Simulation summary

| formula | symmetry | case | functional | isomer shift against CaSnO3 or SnO2 (Sn) [mm/s] | quadrupole splitting (Sn) [mm/s] | field gradient Vzz (Sn) [×10²¹ V/m²] | field gradient's asymmetry (Sn) |
|---|---|---|---|---|---|---|---|
| MnSnI₄ | C2/m | 119Sn Mössbauer spectrum | r2SCAN+rVV10 | 4.05 | -0.12 | 1.34 | 0.61 |
| AuScSnTe₃ | Cmcm | 119Sn Mössbauer spectrum | r2SCAN+rVV10 | 3.53 | 0.21 | -2.40 | 0.51 |
| PbSn3Br8 | R-3m | 119Sn Mössbauer spectrum | r2SCAN+rVV10 | 4.27 | -0.18 | 2.12 | 0.03 |
| Zr₅Sn | Cmmm | 119Sn Mössbauer spectrum | r2SCAN | 1.51 | -0.19 | 2.23 | 0.25 |